Within PBEsol on HSE06 geometries, N on O's site next to interstitial H in MgO [Fm-3m] (charge +1, spin 1/2, about Cs symmetry) is found to have a net spin on all the H atoms of 0.03 electrons, a net spin on all the Mg atoms of 0.01 electrons, a net spin on all the N atoms of 0.49 electrons and a net spin on all the O atoms of 0.47 electrons. Within r²SCAN on HSE06 geometries, a H–H defect pair (H_i–H_i) in zirconium silicate [No. 141] (charge state +1, total spin 1/2, approximate point group C1) (remark: this charge is never the stable one) is found to have a net spin on all the H atoms of 0.02 electrons, a net spin on all the O atoms of 0.21 electrons, a net spin on all the Si atoms of 0.02 electrons and a net spin on all the Zr atoms of 0.75 electrons. Within r²SCAN on HSE06 geometries, a H–Ta defect pair (H_i–Ta_Hf) in ordered Hf0.5Zr0.5O2 [No. 7] (polar orthorhombic phase, alternating Hf/Zr (001) layers, charge state -1, S = 1/2, approximately C1 symmetry) is found to have a net spin on all the H atoms of 0.05 electrons, a net spin on all the Hf atoms of 0.04 electrons, a net spin on all the O atoms of 0.23 electrons, a net spin on all the Ta atoms of 0.63 electrons and a net spin on all the Zr atoms of 0.06 electrons. Within r²SCAN on HSE06 geometries, a H–N defect pair (H_i–N_O) in hexagonal lanthanum oxide (q = -1, S = 1/2, O site with 6 La neighbors at an average distance of 2.73 Å, approximately C_3v symmetry) (remark: this charge is never the stable one) is found to have a net spin on all the H atoms of 0.18 electrons, a net spin on all the La atoms of 0.44 electrons, a net spin on all the N atoms of 0.05 electrons and a net spin on all the O atoms of 0.34 electrons.